glassy Ta3N5, reaction Ta-N + H2 → Ta-H + H-N of one molecule with one Ta-N bond, at one 2.15 Å bond picked as typical, with the attacked Ta bonded to 6 N, and the leaving N to 4 Ta at angles of 77°, 103° and 163° to the bond, in the product
functional: r²SCAN+rVV10
remark: a learned potential made the glass; the attacked bond doesn't fully break
separation between the Ta under attack and the departing N: 2.28 Å
distance between the attacked Ta and the attacking H of the molecule: 1.86 Å
distance between the molecule's attacking and transferred hydrogen atoms: 2.17 Å
N···H distance (leaving atom to transferred atom): 1.04 Å